Th3P4-type La3Te4, at the r2SCAN equilibrium geometry
functional: r2SCAN + Boltzmann transport with a constant mean free path
remark: this method missed its lab check; without dispersion, so weakly bound layers or chains may lie too far apart
Hall carrier density at 295 K from the absolute value of the average Hall coefficient: 0.466 ×10²² cm⁻³
Hall mobility per nm of mean free path at 295 K: 4.56 cm² V⁻¹ s⁻¹

BaRu2P2 [I4/mmm], r2SCAN structure
functional: LAK + Boltzmann transport with a constant mean free path
remark: the same calculation in r2SCAN missed its lab check
Hall carrier density at 295 K from the absolute value of the average Hall coefficient: 2.84 ×10²² cm⁻³
Hall mobility per nm of mean free path at 295 K: 0.931 cm² V⁻¹ s⁻¹

YNi2Ge2 [I4/mmm], at the r2SCAN equilibrium geometry
functional: r2SCAN + Boltzmann transport with a constant mean free path
remark: this method missed its lab check; the bands' parts of the mean Hall coefficient nearly cancel, so unequal scattering could change even its sign
Hall carrier density at 295 K from the absolute value of the average Hall coefficient: 22.5 ×10²² cm⁻³
Hall mobility per nm of mean free path at 295 K: 0.248 cm² V⁻¹ s⁻¹

ZrRe2 [P6_3/mmc], at the r2SCAN equilibrium geometry
functional: PBEsol + Boltzmann transport with a constant mean free path
remark: the same calculation in r2SCAN missed its lab check
Hall carrier density at 295 K from the absolute value of the average Hall coefficient: 9.17 ×10²² cm⁻³
Hall mobility per nm of mean free path at 295 K: 0.592 cm² V⁻¹ s⁻¹

La3Pd5Si [Imma], r2SCAN cell and atomic positions, with b > c > a
functional: r2SCAN + SOC + Boltzmann transport with a constant mean free path
remark: the same calculation in r2SCAN missed its lab check
Hall carrier density at 295 K from the absolute value of the average Hall coefficient: 1.28 ×10²² cm⁻³
Hall mobility per nm of mean free path at 295 K: 1.56 cm² V⁻¹ s⁻¹

B2 HfOs, at the r2SCAN equilibrium geometry
functional: r2SCAN + Boltzmann transport with a constant mean free path
remark: this method missed its lab check
Hall carrier density at 295 K from the absolute value of the average Hall coefficient: 1.10 ×10²² cm⁻³
Hall mobility per nm of mean free path at 295 K: 2.03 cm² V⁻¹ s⁻¹

SrZn2Ge2 [I4/mmm], at the r2SCAN equilibrium geometry
functional: HSE06 + Boltzmann transport with a constant mean free path
remark: the same calculation in r2SCAN missed its lab check
Hall carrier density at 295 K from the absolute value of the average Hall coefficient: 1.91 ×10²² cm⁻³
Hall mobility per nm of mean free path at 295 K: 0.994 cm² V⁻¹ s⁻¹

LuPd2Ge [Pnma], r2SCAN structure, axes c < b < a
functional: HSE06 + Boltzmann transport with a constant mean free path
remark: the same calculation in r2SCAN missed its lab check
Hall carrier density at 295 K from the absolute value of the average Hall coefficient: 1.06 ×10²² cm⁻³
Hall mobility per nm of mean free path at 295 K: 1.70 cm² V⁻¹ s⁻¹

Li2La2Ge3 [Cmcm], r2SCAN structure, axes a < c < b
functional: LAK + Boltzmann transport with a constant mean free path
remark: the same calculation in r2SCAN missed its lab check; so anisotropic that a polycrystal's value can lie far from the mean
Hall carrier density at 295 K from the absolute value of the average Hall coefficient: 1.20 ×10²² cm⁻³
Hall mobility per nm of mean free path at 295 K: 0.667 cm² V⁻¹ s⁻¹

Rh5B4 [P6_3/mmc], at the r2SCAN equilibrium geometry
functional: PBEsol + Boltzmann transport with a constant mean free path
remark: the same calculation in r2SCAN missed its lab check
Hall carrier density at 295 K from the absolute value of the average Hall coefficient: 2.47 ×10²² cm⁻³
Hall mobility per nm of mean free path at 295 K: 1.62 cm² V⁻¹ s⁻¹

Sc5Pd4Si6 [Immm], crystal structure from r²SCAN, cell edges a, b, c in order of increasing length
functional: HSE06 + Boltzmann transport with a constant mean free path
remark: the same calculation in r2SCAN missed its lab check; so anisotropic that a polycrystal's value can lie far from the mean
Hall carrier density at 295 K from the absolute value of the average Hall coefficient: 1.25 ×10²² cm⁻³
Hall mobility per nm of mean free path at 295 K: 1.30 cm² V⁻¹ s⁻¹

YNi4Si [Cmmm], r2SCAN-relaxed structure, c < a < b
functional: r2SCAN + Boltzmann transport with a constant mean free path
remark: this method missed its lab check; the bands' parts of the mean Hall coefficient nearly cancel, so unequal scattering could change even its sign
Hall carrier density at 295 K from the absolute value of the average Hall coefficient: 27.7 ×10²² cm⁻³
Hall mobility per nm of mean free path at 295 K: 0.201 cm² V⁻¹ s⁻¹

zvyagintsevite (Pd3Pb), at the r2SCAN equilibrium geometry
functional: PBEsol + Boltzmann transport with a constant mean free path
remark: the same calculation in r2SCAN missed its lab check
Hall carrier density at 295 K from the absolute value of the average Hall coefficient: 0.104 ×10²² cm⁻³
Hall mobility per nm of mean free path at 295 K: 8.41 cm² V⁻¹ s⁻¹

TaNiP [Pnma], r2SCAN structure, axes b < a < c
functional: LAK + Boltzmann transport with a constant mean free path
remark: the same calculation in r2SCAN missed its lab check
Hall carrier density at 295 K from the absolute value of the average Hall coefficient: 0.405 ×10²² cm⁻³
Hall mobility per nm of mean free path at 295 K: 3.67 cm² V⁻¹ s⁻¹

L12 lanthanum tristannide, at the r2SCAN equilibrium geometry
functional: LAK + Boltzmann transport with a constant mean free path
remark: the same calculation in r2SCAN missed its lab check
Hall carrier density at 295 K from the absolute value of the average Hall coefficient: 7.58 ×10²² cm⁻³
Hall mobility per nm of mean free path at 295 K: 0.876 cm² V⁻¹ s⁻¹

Li3Al2 [R-3m], at the r2SCAN equilibrium geometry
functional: LAK + Boltzmann transport with a constant mean free path
remark: the same calculation in r2SCAN missed its lab check
Hall carrier density at 295 K from the absolute value of the average Hall coefficient: 1.59 ×10²² cm⁻³
Hall mobility per nm of mean free path at 295 K: 2.29 cm² V⁻¹ s⁻¹

La2Zn3Ge6 [Cmcm], r2SCAN-relaxed structure, c < a < b
functional: PBEsol + Boltzmann transport with a constant mean free path
remark: the same calculation in r2SCAN missed its lab check; so anisotropic that a polycrystal's value can lie far from the mean
Hall carrier density at 295 K from the absolute value of the average Hall coefficient: 0.609 ×10²² cm⁻³
Hall mobility per nm of mean free path at 295 K: 3.19 cm² V⁻¹ s⁻¹

Cr3Si-type Nb3Os, at the r2SCAN equilibrium geometry
functional: r2SCAN + Boltzmann transport with a constant mean free path
remark: this method missed its lab check; the bands' parts of the mean Hall coefficient nearly cancel, so unequal scattering could change even its sign
Hall carrier density at 295 K from the absolute value of the average Hall coefficient: 13.0 ×10²² cm⁻³
Hall mobility per nm of mean free path at 295 K: 0.443 cm² V⁻¹ s⁻¹

TaRuP [Pnma], r2SCAN structure, axes b < a < c
functional: LAK + Boltzmann transport with a constant mean free path
remark: the same calculation in r2SCAN missed its lab check; so anisotropic that a polycrystal's value can lie far from the mean
Hall carrier density at 295 K from the absolute value of the average Hall coefficient: 6.21 ×10²² cm⁻³
Hall mobility per nm of mean free path at 295 K: 0.246 cm² V⁻¹ s⁻¹

klockmannite cupric selenide, at the r2SCAN equilibrium geometry
functional: r2SCAN + SOC + Boltzmann transport with a constant mean free path
remark: the same calculation in r2SCAN missed its lab check; so anisotropic that a polycrystal's value can lie far from the mean
Hall carrier density at 295 K from the absolute value of the average Hall coefficient: 1.06 ×10²² cm⁻³
Hall mobility per nm of mean free path at 295 K: 2.38 cm² V⁻¹ s⁻¹

SrPtSi [P2_13], at the r2SCAN equilibrium geometry
functional: HSE06 + Boltzmann transport with a constant mean free path
remark: the same calculation in r2SCAN missed its lab check
Hall carrier density at 295 K from the absolute value of the average Hall coefficient: 0.541 ×10²² cm⁻³
Hall mobility per nm of mean free path at 295 K: 2.79 cm² V⁻¹ s⁻¹

RbGa7 [R-3m], r2SCAN structure
functional: r2SCAN + Boltzmann transport with a constant mean free path
remark: this method missed its lab check; so anisotropic that a polycrystal's value can lie far from the mean
Hall carrier density at 295 K from the absolute value of the average Hall coefficient: 0.114 ×10²² cm⁻³
Hall mobility per nm of mean free path at 295 K: 11.1 cm² V⁻¹ s⁻¹

TiReSi [P-62m], at the r2SCAN equilibrium geometry
functional: r2SCAN + SOC + Boltzmann transport with a constant mean free path
remark: the same calculation in r2SCAN missed its lab check; so anisotropic that a polycrystal's value can lie far from the mean
Hall carrier density at 295 K from the absolute value of the average Hall coefficient: 0.379 ×10²² cm⁻³
Hall mobility per nm of mean free path at 295 K: 4.48 cm² V⁻¹ s⁻¹

YTe2 [P4/nmm], at the r2SCAN equilibrium geometry
functional: LAK + Boltzmann transport with a constant mean free path
remark: the same calculation in r2SCAN missed its lab check; without dispersion, so weakly bound layers or chains may lie too far apart; may not be converged; so anisotropic that a polycrystal's value can lie far from the mean; numerically unsure, as it hardly conducts in one direction
Hall carrier density at 295 K from the absolute value of the average Hall coefficient: 0.591 ×10²² cm⁻³

K2Cu5Te5 [Cmcm], crystal structure from r²SCAN, cell edges a, b, c in order of increasing length
functional: r2SCAN + SOC + Boltzmann transport with a constant mean free path
remark: the same calculation in r2SCAN missed its lab check; without dispersion, so weakly bound layers or chains may lie too far apart; may not be converged; so anisotropic that a polycrystal's value can lie far from the mean; numerically unsure, as it hardly conducts in one direction
Hall carrier density at 295 K from the absolute value of the average Hall coefficient: 0.0380 ×10²² cm⁻³

LaCoAl4 [Pmma], structure optimized with r2SCAN, axes chosen so that a > c > b
functional: r2SCAN + SOC + Boltzmann transport with a constant mean free path
remark: the same calculation in r2SCAN missed its lab check
Hall carrier density at 295 K from the absolute value of the average Hall coefficient: 2.13 ×10²² cm⁻³
Hall mobility per nm of mean free path at 295 K: 0.467 cm² V⁻¹ s⁻¹

LaAuSb [P6_3/mmc], at the r2SCAN equilibrium geometry
functional: HSE06 + Boltzmann transport with a constant mean free path
remark: the same calculation in r2SCAN missed its lab check; without dispersion, so weakly bound layers or chains may lie too far apart; its Fermi surface is small, so slight doping could change this greatly; this method found a gap on its coarse mesh, which may be false
Hall carrier density at 295 K from the absolute value of the average Hall coefficient: 0.0230 ×10²² cm⁻³
Hall mobility per nm of mean free path at 295 K: 5.60 cm² V⁻¹ s⁻¹

SrPb [Cmcm], r2SCAN structure, axes c < a < b
functional: r2SCAN + SOC + Boltzmann transport with a constant mean free path
remark: the same calculation in r2SCAN missed its lab check; so anisotropic that a polycrystal's value can lie far from the mean
Hall carrier density at 295 K from the absolute value of the average Hall coefficient: 0.616 ×10²² cm⁻³
Hall mobility per nm of mean free path at 295 K: 2.57 cm² V⁻¹ s⁻¹

ScAuAl [P-62c], at the r2SCAN equilibrium geometry
functional: r2SCAN + SOC + Boltzmann transport with a constant mean free path
remark: the same calculation in r2SCAN missed its lab check; so anisotropic that a polycrystal's value can lie far from the mean
Hall carrier density at 295 K from the absolute value of the average Hall coefficient: 0.503 ×10²² cm⁻³
Hall mobility per nm of mean free path at 295 K: 3.98 cm² V⁻¹ s⁻¹

half-Heusler HfRuSb, at the r2SCAN equilibrium geometry
functional: r2SCAN + Boltzmann transport with a constant mean free path
remark: this method missed its lab check
Hall carrier density at 295 K from the absolute value of the average Hall coefficient: 2.87 ×10²² cm⁻³
Hall mobility per nm of mean free path at 295 K: 2.06 cm² V⁻¹ s⁻¹

Zr2Al [I4/mcm], r2SCAN structure
functional: r2SCAN + SOC + Boltzmann transport with a constant mean free path
remark: the same calculation in r2SCAN missed its lab check
Hall carrier density at 295 K from the absolute value of the average Hall coefficient: 4.00 ×10²² cm⁻³
Hall mobility per nm of mean free path at 295 K: 1.21 cm² V⁻¹ s⁻¹

CaPdPb [P-62m], at the r2SCAN equilibrium geometry
functional: PBEsol + Boltzmann transport with a constant mean free path
remark: the same calculation in r2SCAN missed its lab check
Hall carrier density at 295 K from the absolute value of the average Hall coefficient: 1.69 ×10²² cm⁻³
Hall mobility per nm of mean free path at 295 K: 1.84 cm² V⁻¹ s⁻¹